{"formula": "bare TiN(100)", "case": "reaction ZrCp(NMe2)3 → Zr(C5H5)(NMe2)2* + NMe2* (ZrCp(NMe2)3 = (cyclopentadienyl)tris(dimethylamido)zirconium) at a full inhibitor layer of aniline (bound by aniline → C6H6N* + ½ H2; 4.5 per nm²), less one molecule per cell,, 1.78 nm² cell", "xc": "r2SCAN+rVV10", "reacting Zr-N distance at the transition state [Å]": 2.97, "reacting N-Ti distance at the transition state [Å]": 2.42}